First-principles data

r2SCAN+SOC predicts that a sulfur substitutional on nitrogen (site 5 of 5) in W₄V₂CN₅ (space group P3m1, #156) (5% S doping) (remark: doubtful: the cells may differ in a second way, such as a distortion that only some of them made, so their differences needn't come from the stated change) has a density of states within about 0.4 eV of the Fermi energy of 0.263 states/eV per atom.